Simulation summary

Calculations on holes in orthorhombic inverse perovskite Sr3SiO with r2SCAN+SOC (remark: The undoped crystal's own electrons and holes change the coefficient by 10 μV/K or more up to 10¹⁸ per cm³ at 600 K and up to 10¹⁹ at 900 K, and the second set's often at heavier doping and lower temperature too. Those values hang on the gap, and on giving electrons and holes the same relaxation time. r2SCAN usually makes a gap too narrow. HSE06 gives these bands a gap of 0.71 eV) yield a Seebeck coefficient α for a doping density of 1e+18/cm³ at 600 K of 495 uV/K, a Seebeck coefficient α for a doping density of 1e+19/cm³ at 600 K of 348 uV/K, a Seebeck coefficient α for a doping density of 1e+20/cm³ at 600 K of 168 uV/K and a Seebeck coefficient α for a doping density of 1e+21/cm³ at 600 K of 46 uV/K.
With HSE06+SOC, we obtain for holes in Ba2InO3F [P4/nmm] a Seebeck coefficient α for a doping density of 1e+18/cm³ at 600 K of 610 uV/K, a Seebeck coefficient α for a doping density of 1e+19/cm³ at 600 K of 411 uV/K, a Seebeck coefficient α for a doping density of 1e+20/cm³ at 600 K of 213 uV/K and a Seebeck coefficient α for a doping density of 1e+21/cm³ at 600 K of 49 uV/K.
With HSE06+SOC, we obtain for conduction-band electrons in orthorhombic LaGaO3 [Pnma] a Seebeck coefficient α for a doping density of 1e+18/cm³ at 600 K of -480 uV/K, a Seebeck coefficient α for a doping density of 1e+19/cm³ at 600 K of -285 uV/K and a Seebeck coefficient α for a doping density of 1e+20/cm³ at 600 K of -122 uV/K.
With r2SCAN+SOC, we obtain for holes in BiGaO3 [P4mm] a Seebeck coefficient α for a doping density of 1e+18/cm³ at 600 K of 662 uV/K, a Seebeck coefficient α for a doping density of 1e+19/cm³ at 600 K of 464 uV/K, a Seebeck coefficient α for a doping density of 1e+20/cm³ at 600 K of 271 uV/K and a Seebeck coefficient α for a doping density of 1e+21/cm³ at 600 K of 111 uV/K.
With HSE06+SOC, we obtain for holes in MgTiSiO5 [Cc] a Seebeck coefficient α for a doping density of 1e+18/cm³ at 600 K of 834 uV/K, a Seebeck coefficient α for a doping density of 1e+19/cm³ at 600 K of 635 uV/K, a Seebeck coefficient α for a doping density of 1e+20/cm³ at 600 K of 437 uV/K and a Seebeck coefficient α for a doping density of 1e+21/cm³ at 600 K of 239 uV/K.
With HSE06+SOC, we obtain for holes in Y2GeO4(CO3) [P-1] (remark: The holes are so heavy that they may hop rather than move in bands, which the calculation assumes) a Seebeck coefficient α for a doping density of 1e+18/cm³ at 600 K of 779 uV/K, a Seebeck coefficient α for a doping density of 1e+19/cm³ at 600 K of 580 uV/K, a Seebeck coefficient α for a doping density of 1e+20/cm³ at 600 K of 381 uV/K and a Seebeck coefficient α for a doping density of 1e+21/cm³ at 600 K of 176 uV/K.
With r2SCAN+SOC, we obtain for conduction-band electrons in La3SbN2 [Pmmn] (remark: The undoped crystal's own electrons and holes change the coefficient by 10 μV/K or more up to 10¹⁸ per cm³ at 300 K, up to 10¹⁹ at 600 K and up to 10²⁰ at 900 K, and the second set's often at heavier doping and lower temperature too. Those values, of which some even have their sign reversed, hang on the gap, and on giving electrons and holes the same relaxation time. r2SCAN usually makes a gap too narrow. HSE06 gives these bands a gap of 0.25 eV) a Seebeck coefficient α for a doping density of 1e+18/cm³ at 600 K of -11 uV/K, a Seebeck coefficient α for a doping density of 1e+19/cm³ at 600 K of -144 uV/K and a Seebeck coefficient α for a doping density of 1e+20/cm³ at 600 K of -106 uV/K.
With HSE06+SOC, we obtain for holes in β-NaVO3 [Pnma] (remark: The holes are so heavy that they may hop rather than move in bands, which the calculation assumes) a Seebeck coefficient α for a doping density of 1e+18/cm³ at 600 K of 868 uV/K, a Seebeck coefficient α for a doping density of 1e+19/cm³ at 600 K of 670 uV/K, a Seebeck coefficient α for a doping density of 1e+20/cm³ at 600 K of 471 uV/K and a Seebeck coefficient α for a doping density of 1e+21/cm³ at 600 K of 274 uV/K.
With HSE06+SOC, we obtain for holes in fluorite-type BaF2 (remark: The holes are so heavy that they may hop rather than move in bands, which the calculation assumes) a Seebeck coefficient α for a doping density of 1e+18/cm³ at 600 K of 928 uV/K, a Seebeck coefficient α for a doping density of 1e+19/cm³ at 600 K of 730 uV/K, a Seebeck coefficient α for a doping density of 1e+20/cm³ at 600 K of 532 uV/K and a Seebeck coefficient α for a doping density of 1e+21/cm³ at 600 K of 333 uV/K.
With HSE06+SOC, we obtain for conduction-band electrons in Ag2CdSnSeS3 [Cm] a Seebeck coefficient α for a doping density of 1e+18/cm³ at 600 K of -348 uV/K, a Seebeck coefficient α for a doping density of 1e+19/cm³ at 600 K of -166 uV/K and a Seebeck coefficient α for a doping density of 1e+20/cm³ at 600 K of -54 uV/K.
With HSE06+SOC, we obtain for electrons in Na3B3O4(OH)4 [Cc] a Seebeck coefficient α for a doping density of 1e+18/cm³ at 600 K of -507 uV/K, a Seebeck coefficient α for a doping density of 1e+19/cm³ at 600 K of -311 uV/K and a Seebeck coefficient α for a doping density of 1e+20/cm³ at 600 K of -134 uV/K.
Calculations on holes in Ca4Sb2S [I-42d] with r2SCAN+SOC yield a Seebeck coefficient α for a doping density of 1e+18/cm³ at 600 K of 506 uV/K, a Seebeck coefficient α for a doping density of 1e+19/cm³ at 600 K of 313 uV/K, a Seebeck coefficient α for a doping density of 1e+20/cm³ at 600 K of 156 uV/K and a Seebeck coefficient α for a doping density of 1e+21/cm³ at 600 K of 56 uV/K.
With HSE06+SOC, we obtain for electrons in Bi3NbO7 [C2221] a Seebeck coefficient α for a doping density of 1e+18/cm³ at 600 K of -636 uV/K, a Seebeck coefficient α for a doping density of 1e+19/cm³ at 600 K of -440 uV/K, a Seebeck coefficient α for a doping density of 1e+20/cm³ at 600 K of -258 uV/K and a Seebeck coefficient α for a doping density of 1e+21/cm³ at 600 K of -115 uV/K.
Calculations on conduction-band electrons in TeSeO [P2_1/m] with HSE06+SOC yield a Seebeck coefficient α for a doping density of 1e+18/cm³ at 600 K of -543 uV/K, a Seebeck coefficient α for a doping density of 1e+19/cm³ at 600 K of -348 uV/K, a Seebeck coefficient α for a doping density of 1e+20/cm³ at 600 K of -172 uV/K and a Seebeck coefficient α for a doping density of 1e+21/cm³ at 600 K of -77 uV/K.
With r2SCAN+SOC, we obtain for holes in Bi2Sn3Se6 [R-3m] (remark: The undoped crystal's own electrons and holes change the coefficient by 10 μV/K or more up to 10¹⁹ per cm³ at 300 K, up to 10²⁰ at 600 K and up to 10²⁰ at 900 K, and the second set's often at heavier doping and lower temperature too. Those values hang on the overlap, and on giving electrons and holes the same relaxation time. r2SCAN can close a real gap. HSE06 gives these bands a gap of 0.06 eV) a Seebeck coefficient α for a doping density of 1e+18/cm³ at 600 K of 104 uV/K, a Seebeck coefficient α for a doping density of 1e+19/cm³ at 600 K of 113 uV/K, a Seebeck coefficient α for a doping density of 1e+20/cm³ at 600 K of 156 uV/K and a Seebeck coefficient α for a doping density of 1e+21/cm³ at 600 K of 68 uV/K.
With HSE06+SOC, we obtain for holes in tetragonal K2SnCl6 a Seebeck coefficient α for a doping density of 1e+18/cm³ at 600 K of 789 uV/K, a Seebeck coefficient α for a doping density of 1e+19/cm³ at 600 K of 591 uV/K, a Seebeck coefficient α for a doping density of 1e+20/cm³ at 600 K of 394 uV/K and a Seebeck coefficient α for a doping density of 1e+21/cm³ at 600 K of 203 uV/K.
Calculations on conduction-band electrons in Nb2SbO7F [Cmmm] with r2SCAN+SOC yield a Seebeck coefficient α for a doping density of 1e+18/cm³ at 600 K of -522 uV/K, a Seebeck coefficient α for a doping density of 1e+19/cm³ at 600 K of -333 uV/K, a Seebeck coefficient α for a doping density of 1e+20/cm³ at 600 K of -198 uV/K and a Seebeck coefficient α for a doping density of 1e+21/cm³ at 600 K of -109 uV/K.
Calculations on conduction-band electrons in MgHf2O5 [Cmcm] with r2SCAN+SOC yield a Seebeck coefficient α for a doping density of 1e+18/cm³ at 600 K of -638 uV/K, a Seebeck coefficient α for a doping density of 1e+19/cm³ at 600 K of -442 uV/K, a Seebeck coefficient α for a doping density of 1e+20/cm³ at 600 K of -259 uV/K and a Seebeck coefficient α for a doping density of 1e+21/cm³ at 600 K of -107 uV/K.
Calculations on holes in Sr2PtHfO6 [C2/m] with r2SCAN+SOC yield a Seebeck coefficient α for a doping density of 1e+18/cm³ at 600 K of 806 uV/K, a Seebeck coefficient α for a doping density of 1e+19/cm³ at 600 K of 608 uV/K, a Seebeck coefficient α for a doping density of 1e+20/cm³ at 600 K of 410 uV/K and a Seebeck coefficient α for a doping density of 1e+21/cm³ at 600 K of 212 uV/K.
With r2SCAN+SOC, we obtain for holes in AgZnF3 [R-3c] (remark: The holes are so heavy that they may hop rather than move in bands, which the calculation assumes) a Seebeck coefficient α for a doping density of 1e+18/cm³ at 600 K of 928 uV/K, a Seebeck coefficient α for a doping density of 1e+19/cm³ at 600 K of 729 uV/K, a Seebeck coefficient α for a doping density of 1e+20/cm³ at 600 K of 531 uV/K and a Seebeck coefficient α for a doping density of 1e+21/cm³ at 600 K of 331 uV/K.
Calculations on holes in CaAu2F12 [P-4m2] with r2SCAN+SOC yield a Seebeck coefficient α for a doping density of 1e+18/cm³ at 600 K of 782 uV/K, a Seebeck coefficient α for a doping density of 1e+19/cm³ at 600 K of 584 uV/K, a Seebeck coefficient α for a doping density of 1e+20/cm³ at 600 K of 386 uV/K and a Seebeck coefficient α for a doping density of 1e+21/cm³ at 600 K of 191 uV/K.
With r2SCAN+SOC, we obtain for holes in MgS2O7 [P-1] (remark: The holes are so heavy that they may hop rather than move in bands, which the calculation assumes) a Seebeck coefficient α for a doping density of 1e+18/cm³ at 600 K of 781 uV/K, a Seebeck coefficient α for a doping density of 1e+19/cm³ at 600 K of 582 uV/K, a Seebeck coefficient α for a doping density of 1e+20/cm³ at 600 K of 383 uV/K and a Seebeck coefficient α for a doping density of 1e+21/cm³ at 600 K of 180 uV/K.
With r2SCAN+SOC, we obtain for holes in HgCd5O6 [C2/m] (remark: The undoped crystal's own electrons and holes change the coefficient by 10 μV/K or more up to 10²¹ per cm³ at 300 K, up to 10²¹ at 600 K and up to 10²¹ at 900 K, and the second set's often at heavier doping and lower temperature too. Those values hang on the overlap, and on giving electrons and holes the same relaxation time. r2SCAN can close a real gap) a Seebeck coefficient α for a doping density of 1e+18/cm³ at 600 K of 2 uV/K, a Seebeck coefficient α for a doping density of 1e+19/cm³ at 600 K of 4 uV/K, a Seebeck coefficient α for a doping density of 1e+20/cm³ at 600 K of 22 uV/K and a Seebeck coefficient α for a doping density of 1e+21/cm³ at 600 K of 113 uV/K.
With r2SCAN+SOC, we obtain for holes in thortveitite-type In2Ge2O7 [C2/m] a Seebeck coefficient α for a doping density of 1e+18/cm³ at 600 K of 817 uV/K, a Seebeck coefficient α for a doping density of 1e+19/cm³ at 600 K of 619 uV/K, a Seebeck coefficient α for a doping density of 1e+20/cm³ at 600 K of 422 uV/K and a Seebeck coefficient α for a doping density of 1e+21/cm³ at 600 K of 232 uV/K.